Simulation summary

Formula, Symmetry, Method, Density [g/cm³], Energy above competing phases [meV/atom], Cohesive energy [eV/atom]
BiTiNbO6, P1, r²SCAN+rVV10, 6.19, 16, 6.16